CaY3ScSi3 (P-31m) / DFT-r2SCAN / calculated bandgap energy 0.00 eV
BiTeO3F (P21) / G0W0 with spin-orbit coupling / calculated bandgap energy 4.46 eV
PaTaMo₂ (Fm3̄m, cubic) / DFT-PBEsol / calculated bandgap energy 0.00 eV
(HF)₃(NF₃) (R3̄, rhombohedral) / r2SCAN+D4 / calculated bandgap energy 7.75 eV
Mg(ClO2)2 (P-1) / DFT-HSE06 / calculated bandgap energy 4.21 eV
Li₃TiO₃F (Pmn2₁, orthorhombic) / DFT-r2SCAN / calculated bandgap energy 5.11 eV
LiAg₂AlF₆ (Fm3̄m, cubic) / DFT-HSE06 / calculated bandgap energy 4.35 eV
MoO₃·H₂O (P2₁, monoclinic) / DD-RSH-CAM with spin-orbit coupling / calculated bandgap energy 4.32 eV